1. MFM capacitor at V = 0 (film: Pca21 HfO2 (111), both electrodes: Ru (0001)), 6 cation planes thick, hcp Ru strained to fit the film, abrupt single-domain model, polarization counted from cubic fluorite, with 1/2 O removed and 1/2 N added for each outermost cation at its top interface: r2SCAN+rVV10 (remark: not checked against measurements; such voltages were far off in lab checks, mostly with the wrong sign) built-in potential difference at zero D field (electron SBH, top minus bottom) -0.21 V
2. Rh(001)/P4mm-PbZr0.5Ti0.5O3(001)/Rh(001) junction in short circuit, 16 cation planes thick, ending in (Zr,Ti)O2 below and PbO above, ordered alloy, fcc Rh strained to fit the film, single domain: r2SCAN+rVV10 (remark: not checked against measurements; the electrode is strained by up to 6.0%; an interface reacted; such voltages were far off in lab checks, mostly with the wrong sign) built-in potential difference at zero D field (electron SBH, top minus bottom) 0.08 V
3. a shorted capacitor of polar (Pca21) Hf0.5Zr0.5O2 (111) between Ru(0001) electrodes, 6 cation planes thick, ordered alloy, hcp Ru strained to fit the film, abrupt single-domain model, polarization counted from cubic fluorite, with Sn in place of all the outermost cations at its top interface: LDA on r2SCAN+rVV10 geometries (remark: not checked against measurements; such voltages were far off in lab checks, mostly with the wrong sign) built-in potential difference at zero D field (electron SBH, top minus bottom) 0.37 V
4. orthorhombic (Pca2_1) HfO2(001) ferroelectric capacitor with Ti-terminated TiN(111) electrodes at zero bias, 8 cation planes thick, rock-salt TiN strained to fit the film, abrupt single-domain model, polarization counted from cubic fluorite, with 1 O added for each outermost cation at its top interface: r2SCAN+rVV10 (remark: not checked against measurements; such voltages were far off in lab checks, mostly with the wrong sign) built-in potential difference at zero D field (electron SBH, top minus bottom) -0.03 V
5. a shorted capacitor of polar (Pca21) Hf0.5Zr0.5O2 (001) between W(110) electrodes, 8 cation planes thick, ordered alloy, bcc W strained to fit the film, abrupt single-domain model, polarization counted from cubic fluorite, with 1/2 O removed and 1/2 N added for each outermost cation at its top interface: LDA on r2SCAN+rVV10 geometries (remark: not checked against measurements; such voltages were far off in lab checks, mostly with the wrong sign) built-in potential difference at zero D field (electron SBH, top minus bottom) -0.29 V
6. a shorted capacitor of wurtzite Al0.67Sc0.33N (0001) between Pt(111) electrodes, 8 cation planes thick, ordered alloy with zigzag chains of the rarer cation, fcc Pt strained to fit the film, abrupt single-domain model, with Hf in place of all the outermost cations at its top interface: TASK on r2SCAN+rVV10 geometries (remark: not checked against measurements; such voltages were far off in lab checks, mostly with the wrong sign) built-in potential difference at zero D field (electron SBH, top minus bottom) -0.01 V
7. V(001)/P4mm-PbZr0.5Ti0.5O3(001)/V(001) junction in short circuit, 16 cation planes thick, ending in (Zr,Ti)O2 below and PbO above, ordered alloy, bcc V strained to fit the film, single domain: RPBE on r2SCAN+rVV10 geometries (remark: not checked against measurements; the electrode is strained by up to 5.3%; a band edge is near the Fermi level in r2SCAN+rVV10, so carriers may spill into the film; an interface reacted; carriers spilled into the film in r2SCAN+rVV10, so barriers and fields reflect a pinned band edge, not the interface; such voltages were far off in lab checks, mostly with the wrong sign) built-in potential difference at zero D field (electron SBH, top minus bottom) 0.95 V
8. a shorted capacitor of polar (Pca21) Hf0.5Zr0.5O2 (001) between Ti-ended TiN(111) electrodes, 8 cation planes thick, ordered alloy, rock-salt TiN strained to fit the film, abrupt single-domain model, polarization counted from cubic fluorite, with 1/2 H added for each outermost cation at its top interface: LDA on r2SCAN+rVV10 geometries (remark: not checked against measurements; such voltages were far off in lab checks, mostly with the wrong sign) built-in potential difference at zero D field (electron SBH, top minus bottom) 0.49 V